First-principles data

[B3LYP-D4/C-PCM with no outer waters] [Mg(C₂O₄)(OH)(H₂O)₃]⁻ anion in water, octahedral, singlet, ligand bound by 2 carboxyl O; ligand, in any protonation state: oxalate: shortest Mg–O bond distance to the ligand's carboxyl O = 2.059 Å, largest distance from Mg to a coordinated carboxyl O atom = 2.071 Å, Mg–OH bond length = 1.987 Å, shortest Mg–O_w bond distance = 2.120 Å, longest Mg–O(aqua) distance = 2.247 Å